Simulation summary

* rhombohedral IrO3 in No. 167: r2SCAN DOS at the Fermi level 0.44 per eV per atom
* cubic In in No. 229: r2SCAN DOS at the Fermi level 0.45 per eV per atom
* CaAu4Zn2Al in R-3m: r2SCAN DOS at the Fermi level 0.32 per eV per atom
* CaPd6Cu6 in Immm: r2SCAN DOS at the Fermi level 0.28 per eV per atom